orthorhombic Zr2NbB4 (Immm) by DFT-HSE06 (remark: doubtful: it includes the strain energy of another functional's geometry) => formation energy -0.9 eV/atom